We ran HSE on the (010) surface of MgZn6Ga2 (Immm) (3.7 Å film) and found that its work function is 3.83 eV. When a monoclinic zinc tungstate(0 0 1) slab (#14) (5.1 Å film) is calculated with r²SCAN+rVV10, the calculated smallest direct gap is 3.237 eV. When a hexagonal calcium vanadium boride CaVB4(11-20) slab (#191) (9.1 Å film) is calculated with BEEF-vdW (remark: doubtful: it includes the strain energy of another functional's geometry), the surface energy is 2.15 J/m2. We ran r²SCAN+SOC on a neutral Se vacancy defect in rhombohedral Sn2Ge2SeTe3 (#160) (32-atom cell, from the pure elements) (remark: doubtful: it includes the strain energy of another functional's geometry) and found that its formation energy is 2.57 eV.